Compound  System  Functional  Remark  Result
reactant complex of the gas-phase protolysis Pt(MeCp)(CH3)2Cl + HCl → Pt(MeCp)(CH3)Cl2 + CH4  2S+1 = 1  ωB97X-D3(BJ)  -  S − S(separated reactants) at 298 K and 1 bar -138.3 J/(mol K); Hirshfeld charge of the first reactant fragment 0.08 e
gas-phase adduct of Ta(OH)3Cl2 with H2O preceding protonolysis to Ta(OH)4Cl and HCl  2S+1 = 1  ωB97X-D3(BJ)  -  S − S(separated reactants) at 298 K and 1 bar -135.6 J/(mol K); Hirshfeld charge of the first reactant fragment -0.19 e
gas-phase adduct of RuCl4 with N2H4 preceding protonolysis to Ru(NH2NH)Cl3 and HCl  2S+1 = 1  ωB97X-D3(BJ)  a ground state's spin is unsure  S − S(separated reactants) at 298 K and 1 bar -164.4 J/(mol K)
gas-phase adduct of Sn(OH)2Cl2 with H2O preceding protonolysis to Sn(OH)3Cl and HCl  2S+1 = 1  ωB97X-D3(BJ)  -  S − S(separated reactants) at 298 K and 1 bar -159.0 J/(mol K); Hirshfeld charge of the first reactant fragment -0.20 e
reactant complex of the gas-phase ligand exchange AlH(CH3CH(CH3)O)(CH3) + AlH3 → AlH2(CH3CH(CH3)O) + AlH2(CH3)  2S+1 = 1  ωB97X-D3(BJ)  -  S − S(separated reactants) at 298 K and 1 bar -160.7 J/(mol K); additional inter-reactant Al–Al bond distance 2.68 Å; MBO(Al–Al) for the extra bond between the two reactants 0.20; r_O–Al (extra reactant–reactant bond) 1.84 Å; Mayer bond order for the additional inter-reactant O-Al bond 0.65; Hirshfeld charge of the first reactant fragment 0.06 e
product complex for the gas-phase protonolysis reaction Rh(CH2CHCH2)3 + HBr → Rh(CH2CHCH2)2Br + CH3CHCH2  2S+1 = 1  ωB97X-D3(BJ)  -  S − S(separated reactants) at 298 K and 1 bar -145.2 J/(mol K); Hirshfeld charge of the first reactant fragment 0.32 e
intermediate complex in the ligand exchange MoHF5 + BH3 → MoH2F4 + BH2F in the gas phase  multiplicity 1, old and new bonds coexisting, off-pathway  ωB97X-D3(BJ)  -  S − S(separated reactants) at 298 K and 1 bar -148.9 J/(mol K); r_Mo–B (extra reactant–reactant bond) 2.58 Å; Mayer bond order for the additional inter-reactant Mo-B bond 0.23; Hirshfeld charge of the first reactant fragment 0.09 e
pre-reactive complex for the oxidative addition reaction Rh(CH2CHCH2)(CO) + SiHCl3 → RhH(CH2CHCH2)(SiCl3)(CO) in the gas phase  2S+1 = 1  ωB97X-D3(BJ)  -  S − S(separated reactants) at 298 K and 1 bar -178.4 J/(mol K); r_Rh–Cl (extra reactant–reactant bond) 2.34 Å; Mayer bond order for the additional inter-reactant Rh-Cl bond 0.75; Hirshfeld charge of the first reactant fragment 0.35 e